Simulation summary

Calculations on B2AsN [P-4m2] (under biaxial strain of +1% in the (001) plane) with SG4 yield a volume of 9.5 Å³ per atom. With optB88-vdW, we obtain for BaPtGaSn2 [Imm2] a density of states within about 0.2 eV of the Fermi level of 0.420 states/eV per atom. With DFT (r2SCAN), we obtain for AlB4P3As2 [R3m] (under an applied pressure of 6 GPa) a computed band gap of 0.29 eV. With PET-OMat-S (machine-learned potential), we obtain for NbFeSb [F-43m] a volume of 17.7 Å³ per atom. With PET-MAD-S 1.6 (machine-learned potential), we obtain for double perovskite tricalcium tungstate (+0.75% shear, axes [100] and [010]) an energy relative to the unstrained cell of 0.158 meV/atom and a shear stress of 0.537 GPa. Calculations on CdScS2 [R-3m] (on the lattice of MgScS2) with PET-OMAD-S (machine-learned potential) yield a lowest optical phonon at the zone centre (negative if imaginary) of 124.4 cm⁻¹. With DD-PBE0, we obtain for dehydroxylated pyrophyllite (Al2Si4O11) [P-1] (under biaxial strain of +2.25% in the (001) plane) a computed smallest direct gap of 8.522 eV. With DFT-PBEsol, we obtain for KNa2BiBr6 [R3] (remark: without LO-TO splitting) a highest zone-center phonon of 164 cm⁻¹. Calculations on Mg4NbS3O2 [Cm] with DFT (r2SCAN) (remark: doubtful: the cell and its end members may not have kept one structure) yield an energy of mixing from Mg4NbO5 and Mg4NbS5 in the I4/m structure of 150.2 meV/atom. With r²SCAN+rVV10, we obtain for CoNiRu4 [P4/mmm] a density of states within about 0.2 eV of the Fermi level of 1.120 states/eV per atom. Calculations on YAlN2 [P3m1] (under biaxial strain of -0.5% in the (10-10) plane) with DFT-PBEsol yield a computed band gap of 1.78 eV. With DFT (r2SCAN), we obtain for Sr2MnSnO6 [I4/m] (under biaxial strain of +2.4% in the (001) plane) a lowest optical phonon at the zone centre (negative if imaginary) of -96.69 cm⁻¹. Calculations on BaHN [Cmcm] with AFQMC yield a cohesive energy of 3.735 eV/atom. With DFT (r2SCAN), we obtain for Ta2Nb2CN [Imm2] a formation energy of -0.70 eV per atom. With SevenNet-0 (machine-learned potential), we obtain for Cu2CdTiSTe3 [Cm] a shear modulus (Hill average) of 10.44 GPa, a Young's modulus (Hill average) of 29.00 GPa, a Poisson's ratio (Hill average) of 0.389, a longitudinal speed of sound in a polycrystal of 3.280 km/s, a transverse speed of sound in a polycrystal of 1.399 km/s and an elastic Debye temperature of 156.3 K. Calculations on K2HgSiS3Se [Cm] with r²SCAN+D3(BJ)-ATM (remark: doubtful) yield a hole mass (harmonic mean over directions) of 1.349 m_e.